DFT results

* Mg5Ni (space group P-62m), Pt incorporated on the Ni sublattice, 1 of 6 replaced: DFT (PBEsol) density of states within about 0.4 eV of the Fermi level 0.424 states/eV per atom
* A15 Mo3Pt: MS2 density of states within about 0.4 eV of the Fermi level 0.970 states/eV per atom
* Au2Zn3Sn2 (space group P6_3/mmc), Ga incorporated on the Sn sublattice, 1 of 12 replaced: hybrid DFT (HSE06) density of states within about 0.4 eV of the Fermi level 0.284 states/eV per atom
* Hf3Ge2 (space group P4/mbm), Cr incorporated on the Ge sublattice, 1 of 12 replaced: DFT (PBEsol) density of states within about 0.4 eV of the Fermi level 0.681 states/eV per atom
* Pd13Si2 (space group P-1), Bi substituting for Si, 1 in 4: DFT (PBEsol) density of states within about 0.4 eV of the Fermi level 0.916 states/eV per atom
* NbWCr2 (space group P4/mmm), Mo incorporated on the W sublattice, 1 of 8 replaced: r²SCAN+SOC density of states within about 0.4 eV of the Fermi level 0.618 states/eV per atom
* Ta2NbW2Mo (space group I4mm): BLYP density of states within about 0.4 eV of the Fermi level 0.728 states/eV per atom
* ScZnGaAl (space group Pmmm), Ta substituting for Sc, 1 in 8: BEEF-vdW density of states within about 0.4 eV of the Fermi level 0.312 states/eV per atom